compound	case	theory	remark	⁷¹Ga quadrupole coupling constant (C_Q) [MHz]
InGaZnO4 in the amorphous phase	Ga atom (bonded to 4 O; 3.68 Å from the defect) at an O vacancy holding two H (charge 0; as two H on metals; the missing O was bonded to 3 In and 1 Ga; nearest metals Ga at 1.7 Å, In at 2.1 Å, In at 2.3 Å, In at 2.6 Å and Zn at 3.4 Å)	HSE06 on r²SCAN geometries	such values missed their lab check; a learned potential made the glass	24.5